Q: What does r²SCAN on r²SCAN+rVV10 geometries give for a surface O atom (bonded to Zn, and to W of the adsorbate; 0.5 Å above the adsorbate-free surface's top heavy atom) beside the adsorbed product of the step O-H* + WF6 → O-WF5* + HF on hydroxylated (0001) surface of wurtzite ZnO with 5.6 bridging OH groups per nm² (at a coverage of 0.92/nm²) (remark: the slab has an unscreened polarization field; the product may have lower forms)?
A: The Bader charge on O in the ground state is -1.03 e.

Task: estimate the r²SCAN on r²SCAN+rVV10 geometries result for an O atom (in CO2; bonded to C) of reacted CO2 (inserted into a surface Si-Si bond) on Si(100)-(2×1) with every dimer capped by one OH and one H, the OH groups aligned on one side of the row (at a coverage of 0.85/nm²) (remark: other products may be lower; less sure, as electrons probably drifted into a level that the hole pulls down).
Answer: Bader charge of O with the core hole (hole charge included) -0.71 e and extra electrons in the adsorbate's Bader volumes with the core hole relative to the ground state (overestimate of charge transfer) 0.46

Task: estimate the r²SCAN on r²SCAN+rVV10 geometries result for a surface O atom (bonded to 2 Hf, and to C of the adsorbate; 0.7 Å below the adsorbate-free surface's top heavy atom) beside intact adsorbed W(CO)6 on OH-terminated m-HfO2(-111) (terminal OH: 2.3 nm⁻², bridging OH: 2.3 nm⁻²) (at a coverage of 0.76/nm²) (remark: a bond of the surface opens).
Answer: Bader charge on O in the ground state -1.30 e and Bader charge of O with the core hole (hole charge included) -0.78 e

Task: estimate the r²SCAN on r²SCAN+rVV10 geometries result for a surface O atom (bonded to H and Al, and to Mo of the adsorbate; donating an H bond to O; 0.5 Å above the adsorbate-free surface's top heavy atom) beside intact adsorbed MoF6 on hydroxylated α-Al2O3(0001) (15.3 bridging OH/nm²) (at a coverage of 0.73/nm²) (remark: a bond of the surface opens).
Answer: Bader charge on O in the ground state -1.27 e

Q: What does r²SCAN on r²SCAN+rVV10 geometries give for a surface O atom (bonded to H and Si, and to Hf of the adsorbate; level with the adsorbate-free surface's top heavy atom) beside the adsorbed product of the step O-Hf(NEt2)3* + NH3 → O-Hf(NH2)(NEt2)2* + HNEt2 (earlier: Hf(NEt2)4 binds at O-H and loses NEt2 as HNEt2) on (101) surface of α-cristobalite SiO2 with a single-silanol density of 4.9 nm⁻² (at a coverage of 0.61/nm²) (remark: the product may have lower forms)?
A: The Bader charge on O in the ground state is -1.50 e and the Bader charge of O with the core hole (hole charge included) is -0.93 e.

Q: What does r²SCAN on r²SCAN+rVV10 geometries give for an O atom (in ClMoO2; bonded to Mo, and to Ti of the surface) of the adsorbed product of the step MoO2Cl2 → MoO2Cl* + Cl* on clean rutile TiO2(110) (at a coverage of 0.87/nm²) (remark: the product may have lower forms)?
A: The Bader charge on O in the ground state is -0.95 e, the Bader charge of O with the core hole (hole charge included) is -0.65 e and the extra electrons in the adsorbate's Bader volumes with the core hole relative to the ground state (overestimate of charge transfer) is 0.45.

Q: What does r2SCAN give for a vacancy on the O sublattice next to a vacancy on the O sublattice in wurtzite BeO (q = 0) (remark: leaves out electrons in basins with no nucleus)?
A: The q_Bader(O) for one atom 3.3 Å from the defect center is -1.74 e, the q_Bader(O) for one atom 3.4 Å from the defect center is -1.74 e, the q_Bader(O) for one atom 3.5 Å from the defect center is -1.74 e and the average Bader charge of 4 O atoms 3.9 Å from the defect center is -1.74 e.

Q: What does r²SCAN on r²SCAN+rVV10 geometries give for an O atom (in CO; bonded to C) of reacted tricarbonyl(2,3-dimethylbutadiene)ruthenium (split into C8H10O2Ru (on W) and CO (on W)) on clean W(110) surface (at a coverage of 0.88/nm²) (remark: other products may be lower)?
A: The Bader charge on O in the ground state is -1.14 e, the Bader charge of O with the core hole (hole charge included) is -0.76 e and the extra electrons in the adsorbate's Bader volumes with the core hole relative to the ground state (overestimate of charge transfer) is 0.98.

Q: What does r²SCAN on r²SCAN+rVV10 geometries give for a surface O atom (bonded to 3 Cu, and to Hf of the adsorbate; 0.3 Å above the adsorbate-free surface's top heavy atom; one of 2 alike) beside the adsorbed product of the step HfCl4 → HfCl3* + Cl* on bare Cu2O (111) substrate (at a coverage of 0.81/nm²) (remark: another termination may be more stable; the surface is metastable, as it has a lower form; the product may have lower forms; less sure, as electrons probably drifted into a level that the hole pulls down)?
A: The Bader charge of O with the core hole (hole charge included) is -0.75 e.

Q: What does r2SCAN give for a vacancy on the O sublattice in zircon (ZrSiO4) (q = +2)?
A: The average Bader charge of 2 O atoms 2.8 Å from the defect center is -1.48 e, the average Bader charge of 2 O atoms 3.1 Å from the defect center is -1.48 e, the q_Bader(Si) for one atom 3.3 Å from the defect center is 3.19 e, the average Bader charge of 2 O atoms 3.4 Å from the defect center is -1.48 e, the q_Bader(O) for one atom 3.8 Å from the defect center is -1.45 e and the q_Bader(O) for one atom 4.2 Å from the defect center is -1.61 e.

Q: What does r²SCAN on r²SCAN+rVV10 geometries give for an O atom (bonded to 2 H, and to Cu of the surface) of intact adsorbed H2O on clean Cu(111) surface (at a coverage of 1.14/nm²)?
A: The Bader charge on O in the ground state is -1.25 e, the Bader charge of O with the core hole (hole charge included) is -1.40 e and the extra electrons in the adsorbate's Bader volumes with the core hole relative to the ground state (overestimate of charge transfer) is 0.53.

Task: estimate the r2SCAN result for Ge-site Ti in argutite (GeO2) (charge 0, atom: O with 2 Ge at 1.88 to 1.90 Å and 1 Ti at 1.93 Å, 1.9 Å from the defect).
Answer: ground-state Bader charge of O -1.26 e and O Bader charge variation ΔQ with respect to the perfect lattice 0.03 e

Q: What does r2SCAN give for the H interstitial next to a vacancy on the Hf sublattice in ordered Hf0.5Zr0.5O2 in Pc, #7 (polar orthorhombic phase, alternating Hf/Zr (001) layers, charge state -3)?
A: The q_Bader(O) for one atom 3.7 Å from the defect center is -1.34 e, the q_Bader(Zr) for one atom 3.7 Å from the defect center is 2.64 e and the q_Bader(Zr) for one atom 3.8 Å from the defect center is 2.65 e.

Q: What does r²SCAN on r²SCAN+rVV10 geometries give for an O atom (bonded to H and C, and to Ni of the surface) of intact adsorbed CF3COOH on clean NiSi(010) surface (indexed in Pnma with b as the shortest axis) (at a coverage of 0.89/nm²) (remark: the thin slab distorts; the surface is metastable, as it has a lower form; at best metastable, as a reacted form is lower)?
A: The Bader charge on O in the ground state is -1.19 e, the Bader charge of O with the core hole (hole charge included) is -0.77 e and the extra electrons in the adsorbate's Bader volumes with the core hole relative to the ground state (overestimate of charge transfer) is 0.43.

Q: What does r2SCAN give for antisite Zn on the Ga sublattice next to Zn-site Mg in InGaZnO4 (indium gallium zinc oxide) in P2/m, #10 (net charge -1, row-wise ordering of Ga and Zn atoms)?
A: The O QTAIM charge (single atom, 2.8 Å from the defect centre, higher-valued of 2 site types there) is -1.30 e, the average Bader charge of 2 Ga atoms 2.8 Å from the defect center is 1.92 e, the average Bader charge of 2 Zn atoms 2.8 Å from the defect center is 1.33 e, the average Bader charge of 2 O atoms 3.4 Å from the defect center is -1.31 e, the q_Bader(Zn) for one atom 3.7 Å from the defect center is 1.32 e and the q_Bader(Zn) for one atom 4.4 Å from the defect center is 1.33 e.

Q: What does r²SCAN on r²SCAN+rVV10 geometries give for an O atom (bonded to H and S; donating an H bond to O) of intact adsorbed MeSO3H on half-monolayer (2×1) phase of O in triply coordinated sites on Mo(110) (at a coverage of 0.89/nm²) (remark: at best metastable, as a reacted form is lower)?
A: The Bader charge on O in the ground state is -1.33 e, the Bader charge of O with the core hole (hole charge included) is -0.78 e and the extra electrons in the adsorbate's Bader volumes with the core hole relative to the ground state (overestimate of charge transfer) is 0.30.